Compound & Space group & Theory & Formation energy [eV/atom] \\
\hline
Ca$_3$Zn & Pnma & PBEsol & -0.10 \\
SnC$_7$ & P-43m & r2SCAN & 1.35 \\